DFT results

At the r2SCAN+rVV10 level, substitutional W_Hf defect at the (010) 180° domain wall of Pca2_1 HfO₂ (defect of charge +2 at (0, 0, 0) in paraelectric parent coordinates, one per 106 Å² of Pbca-like wall, tetragonal pattern inverted, polar layers unshifted) shows a shortest bond of W (at its best place at the wall) of 1.83 Å, a Bader charge of W (at its best place at the wall) of 3.15 e, a shortest bond of W (in its preferred domain) of 1.83 Å and a Bader charge of W (in its preferred domain) of 3.15 e.